First-principles data

RPBE on rescaled rev-vdW-DF2 geometries gives S in place of one Si atom 0.5 Å below the Si-terminated tetragonal MoSi2(112) surface (remark: the same calculation in rev-vdW-DF2 missed its lab check on pure metals; metastable, as a structure with a displaced host atom lies lower) a substitutional formation energy E_f (μ_S from gaseous H₂S minus H₂, μ_Si from bulk solid Si) of 0.04 eV and an E_seg (vs. equivalent site 4.4 Å deep, negative when this site is preferred) of -1.40 eV.
BEEF-vdW on rescaled rev-vdW-DF2 geometries gives Rh(211) (stepped surface) with N on one top-plane Rh site (off-site relaxation of N) (remark: the same calculation in rev-vdW-DF2 missed its lab check on pure metals; metastable, as the impurity lies lower away from the site) an energy change on replacing one rhodium atom with nitrogen drawn from gaseous NH₃ less 3/2 H₂, the removed atom going to solid rhodium of 1.00 eV and an E_seg (vs. equivalent site 4.5 Å deep, negative when this site is preferred) of -2.57 eV.